{"formula": "In4SnO8", "sg": "No. 12", "xc": "r2SCAN", "shortest distance from Sn to its first shell of neighbours [Å]": 2.009, "longest distance from Sn to its first shell of neighbours [Å]": 2.132}